V₃Cr₂Ru in P4/mmm; r²SCAN; enthalpy of formation -0.16 eV/atom
Hf₆ZrTi₂ in P6/mmm; GGA-PBEsol; bulk modulus B 113 GPa
Ge₆SSe₄Te in P3m1; r²SCAN; computed largest spacing between adjacent energy levels near the Fermi level 0.310 eV; computed energy gap between occupied and unoccupied states 0.310 eV
La3Zn8In3 in C2/m, Ga substituting for In (8-fold site), 1 in 6; r²SCAN; ΔE_sub 0.02 eV